Simulation summary

Calculations on USiPO (No. 26) with DFT (r2SCAN) yield an absolute local spin moment on U including SOC of 1.97 Bohr magnetons.

With r2SCAN+U, we obtain for Cu2Tl2KF7 (No. 139) a formation energy from the elements of -2.12 eV atom⁻¹.